Task: estimate the HSEsol result for a neutral As interstitial in Ti3C2As (space group P63/mmc) (48-atom cell).
Answer: DOS within ~0.4 eV of E$_{F}$ 0.287 states/eV per atom

Q: What does r²SCAN give for ZnSnSiO$_{5}$ (space group C2/c, no. 15)?
A: The average volume per atom is 12 Å^3/atom.

Q: What does optB86b-vdW give for an ultrathin sheet of MgI$_{2}$ (space group R$\bar{3}$m, no. 166) (1L)?
A: The valence band maximum below the vacuum level is 6.5 eV.

Q: What does r²SCAN give for the (110) surface plane of CdSbSe$_{2}$I (space group C2/m, no. 12) (t$_{film}$ = 7.9 Å)?
A: The valence band maximum below the vacuum level is 6.3 eV.

Task: estimate the MACE-MPA-0 (machine-learned potential) result for the (110) surface plane of V$_{8}$Al (space group I4/mmm, no. 139) (t$_{film}$ = 6.3 Å).
Answer: specific surface energy 2.7 J/m2

Q: What does GGA-PBEsol give for a K dopant on a La site in infinite-layer LaNiO$_{2}$ (substitution level 1/8)?
A: The DOS within ~0.4 eV of E$_{F}$ is 0.298 states/eV per atom, the total spin magnetic moment of the cell is 2.661 Bohr magnetons and the largest atomic spin magnetic moment is 0.296 Bohr magnetons.

Q: What does MACE-MPA-0 (machine-learned potential) give for Lu$_{6}$Zn$_{5}$Si (space group Cmmm, no. 65)?
A: The Voigt–Reuss–Hill shear modulus is 28.99 GPa, the Hill-averaged Young's modulus is 75.68 GPa, the highest phonon frequency at q = 0 for the cell used in the calculation is 223.7 cm-1, the Poisson's ratio (Voigt–Reuss–Hill average) is 0.305, the longitudinal sound velocity v$_{l}$ (polycrystalline) is 3.336 km s⁻¹ and the transverse sound velocity v$_{t}$ of the polycrystalline aggregate is 1.766 km s⁻¹.

Q: What does WC give for a (11$\bar{2}$0) thin film of In$_{2}$CoNiSb$_{2}$ (≈9-Å-thick layer, film plane {110} in the underlying cubic frame)?
A: The DOS within ~0.2 eV of E$_{F}$ is 0.648 states/eV per atom.

Q: What does HSE give for a neutral vacant Cl site (2-fold site) in a sheet of AgAuCl$_{4}$ (36 atoms per supercell) (remark: doubtful)?
A: The E$_{vac}$ − E$_{CBM}$ is 5.8 eV.

Task: estimate the HSE result for the (100) surface plane of BaCuGa$_{3}$ (space group I4mm, no. 107) (t$_{film}$ = 6.6 Å).
Answer: calculated VBM–CBM gap 0.0 eV

Q: What does optB86b-vdW give for a neutral Ti antisite on the Zn site (next to 4 Ni and 8 Zn) in Ti$_{2}$NiZn$_{5}$ (space group I4/mmm, no. 139) (32-atom supercell, elemental reference states) (remark: doubtful: it includes the strain energy of another functional's geometry)?
A: The defect formation enthalpy ΔH$_{f}$ is 0.0 eV.

Q: What does GGA-PBEsol give for Li substituting for Ag in Ag2SeO4 (space group Fddd) (1 in 8)?
A: The energy of substitution is -3.4 eV.

Task: estimate the HSE result for Si substituting for In in Y6In2O (space group Fm-3m) (1 in 8).
Answer: DOS within ~0.4 eV of E$_{F}$ 0.776 states/eV per atom

Task: estimate the TM result for an Ir dopant on a Si site (10-fold site) in Nb$_{5}$Si$_{3}$ (space group Fmmm, no. 69) (substitution level 1/12) (remark: doubtful: it includes the strain energy of another functional's geometry).
Answer: energy of substitution 1.6 eV

Q: What does GGA-PBEsol give for the (11$\bar{2}$0) surface plane of Cd$_{3}$Hg$_{2}$SeTe$_{4}$ (space group R3m, no. 160) (t$_{film}$ = 4.5 Å)?
A: The valence band maximum below the vacuum level is 5.3 eV.

Task: estimate the r²SCAN result for a S dopant on a Se site in B4 MgSe (substitution level 1/18).
Answer: calculated largest spacing between adjacent energy levels near the Fermi level 3.380 eV and calculated highest occupied to lowest unoccupied eigenvalue gap 3.380 eV
Measurements on undoped MgSe (zinc blende, F-43m) find a band gap of 4.05 eV (300 K).